Calculated properties

| Crystal | Functional | Sc-Si distance (centre to ligand) [Å] | Sc-Cl distance (centre to ligand) [Å] | Intrinsic atomic orbital charge on the central Sc [e] | Bader charge on the central Sc [e] |
|---|---|---|---|---|---|
| gaseous Sc(SiMe3)Cl2 | PBE0-D3(BJ) | 2.715 | 2.282 | 1.22 | 1.82 |